DFT results

## InGaZnO4 (amorphous, low density, 4.75 g/cm³), O atom (neighbours In at 2.05 Å (which has 4 O), In at 2.10 Å (5 O), In at 2.14 Å (3 O); 2.82 Å from the defect) at an O vacancy holding one H (charge 0; as H on metal; the missing O was bonded to 2 In and 1 Ga; nearest metals Ga at 1.8 Å, In at 2.3 Å, Zn at 2.9 Å, In at 3.0 Å and Ga at 3.1 Å)
LAK on r2SCAN geometries results
remark: a learned potential made the glass; this form is never the stable one in HSE06
s contribution to the local spin moment in the PAW sphere: 0.012 electrons
p component of the local spin magnetization in the PAW sphere: 0.073 electrons